Calculated properties

| crystal | system | theory | remark | result |
|---|---|---|---|---|
| SiH2CH3 adsorbed on Si-terminated ZrSi2(021) (axes c < a < b) | - | rev-vdW-DF2 | - | net Bader charge on the adsorbate -0.08 e; work function change on adsorption (one adsorbate per 0.92 nm²) -0.53 eV; highest harmonic wavenumber of the adsorbate 3021 cm-1 |
| RuO(MeCp) adsorbed on Ru(0001) | - | rev-vdW-DF2 | - | net Bader charge on the adsorbate -0.49 e; work function change on adsorption (one adsorbate per 1.02 nm²) -1.13 eV; highest harmonic wavenumber of the adsorbate 3147 cm-1 |
| Mo(CO)2 on N-precovered Mo(321) (10.8 N/nm²) | surface cell area 1.11 nm² | rev-vdW-DF2 | the surface itself rearranges; the layer rearranges into a higher form than its reference, and a lower one may exist; the layer has a lower arrangement that the search missed; the search may have missed a lower arrangement of the layer | net Bader charge on the adsorbate 0.24 e; work function change on adsorption 0.23 eV; highest harmonic wavenumber of the adsorbate 1989 cm-1 |
| tricarbonyl(1,3-cyclohexadiene)ruthenium adsorbed on hydroxylated monoclinic HfO2(-111), with 2.3 terminal OH and 2.3 bridging OH per nm² | undissociated, 0.76 molecules/nm² | r2SCAN+rVV10 | - | net Bader charge on the adsorbate 0.00 e; vacuum level shift on adsorption -0.66 eV |
| atomic O adsorbed on α-cristobalite SiO2(101) with 4.9 NH2 per nm² | coverage 0.61 per nm² | r2SCAN+rVV10 | the surface is metastable, as it has a lower form; at best metastable, as a reacted form is lower in r2SCAN+rVV10 | net Bader charge on the adsorbate -0.74 e; vacuum level shift on adsorption 0.41 eV; magnitude of the adsorbate's Hirshfeld spin moment 0.00 μB |
| SiMe3(OH) adsorbed on bare TiN(100) | coverage 0.86 per nm², intact | r2SCAN+rVV10 | - | net Bader charge on the adsorbate -0.04 e; work function change on adsorption -0.65 eV |
| adsorbed CHCHO on Rh(211) | - | rev-vdW-DF2 | - | net Bader charge on the adsorbate -0.46 e; work function change on adsorption (one adsorbate per 1.07 nm²) -0.30 eV; highest harmonic wavenumber of the adsorbate 2983 cm-1 |
| SiC(CH3)(NCH3)2 adsorbed on Ir(111) | - | rev-vdW-DF2 | - | net Bader charge on the adsorbate 0.51 e; work function change on adsorption (one adsorbate per 1.03 nm²) -1.85 eV; highest harmonic wavenumber of the adsorbate 3034 cm-1 |
| O$_2$ adsorbed at the bare (110) facet of GaAs | undissociated, 0.74 molecules/nm² | r2SCAN+rVV10 | a bond of the surface opens | net Bader charge on the adsorbate -1.34 e; vacuum level shift on adsorption 0.03 eV; magnitude of the adsorbate's Hirshfeld spin moment 0.00 μB |
| H$_2$ adsorbed on the hydroxylated (0001) surface of α-Al$_2$O$_3$, with 15.3 bridging OH groups per nm² | undissociated, 0.73 molecules/nm² | r2SCAN+rVV10 | - | net Bader charge on the adsorbate -0.01 e; vacuum level shift on adsorption 0.03 eV |
| SiCl2OCH(CH3)2 adsorbed on Si-terminated C49-TiSi2(021) (axes a < c < b) | - | rev-vdW-DF2 | - | net Bader charge on the adsorbate -0.39 e; work function change on adsorption (one adsorbate per 1.36 nm²) -0.39 eV; highest harmonic wavenumber of the adsorbate 3032 cm-1 |
| dimethylaluminum chloride on clean Au(111) | undissociated, 0.86 molecules/nm² | r2SCAN+rVV10 | the real surface's reconstruction is left out | net Bader charge on the adsorbate 0.18 e; work function change on adsorption -0.02 eV |
| Al(CH3)Cp adsorbed on Al/Ir-terminated IrAl(110) | - | rev-vdW-DF2 | - | net Bader charge on the adsorbate 0.31 e; work function change on adsorption (one adsorbate per 1.02 nm²) -0.84 eV; highest harmonic wavenumber of the adsorbate 3071 cm-1 |
| Si(CH3)(OCH(CH2N(CH3)2)(CH3)) adsorbed on Cu(111) | - | rev-vdW-DF2 | - | net Bader charge on the adsorbate 0.22 e; work function change on adsorption (one adsorbate per 0.9 nm²) -1.19 eV; highest harmonic wavenumber of the adsorbate 3073 cm-1 |
| Co(cyclo[CCHCHCHCH]) adsorbed on Co/Si-terminated CoSi2(110) | - | rev-vdW-DF2 | - | net Bader charge on the adsorbate -1.31 e; work function change on adsorption (one adsorbate per 1.21 nm²) -0.40 eV; highest harmonic wavenumber of the adsorbate 3129 cm-1 |
| hexafluoroacetylacetone (enol) adsorbed on bare rutile TiO2(110) | undissociated, 0.87 molecules/nm² | r2SCAN+rVV10 | at best metastable, as a reacted form is lower in r2SCAN+rVV10 | net Bader charge on the adsorbate -0.04 e; vacuum level shift on adsorption 0.12 eV |
| RhH(PF$_3$)$_4$(ads) on (Al,Rh)-terminated RhAl(110) with CH$_3$CH(CH$_2$)CH$_3$(ads) already present at 1.7 nm⁻² | simulation cell of 1.77 nm² in the surface plane | rev-vdW-DF2 | - | net Bader charge on the adsorbate -0.16 e; work function change on adsorption 0.00 eV; highest harmonic wavenumber of the adsorbate 1884 cm-1 |
| Ni(CH3NC(CH3)NCH2)(Me-amd) adsorbed on Al/Ni-terminated NiAl(110) | Me-amd: N,N'-dimethylacetamidinate | rev-vdW-DF2 | - | net Bader charge on the adsorbate -2.00 e; work function change on adsorption (one adsorbate per 1.64 nm²) -1.36 eV; highest harmonic wavenumber of the adsorbate 3075 cm-1 |
| CH2 adsorbed on β-Si3N4(0001) with 6.0 NH2 and 6.0 NH per nm² | coverage 0.67 per nm², intact | r2SCAN+rVV10 | at best metastable, as a reacted form is lower in r2SCAN+rVV10 | net Bader charge on the adsorbate -0.23 e; vacuum level shift on adsorption 0.56 eV; magnitude of the adsorbate's Hirshfeld spin moment 0.00 μB |
| MoO2Cl2 adsorbed on Si(100)-(2×1), with one OH and one H on each dimer, and every OH on the same side of the row | coverage 0.85 per nm², intact | r2SCAN+rVV10 | at best metastable, as a reacted form is lower in r2SCAN+rVV10 | net Bader charge on the adsorbate -0.13 e; vacuum level shift on adsorption 0.48 eV |
| ZnEt2 adsorbed on bare wurtzite ZnO(10-10) | undissociated, 0.54 molecules/nm² | r2SCAN+rVV10 | at best metastable, as a reacted form is lower in r2SCAN+rVV10 | net Bader charge on the adsorbate 0.18 e; vacuum level shift on adsorption -0.33 eV |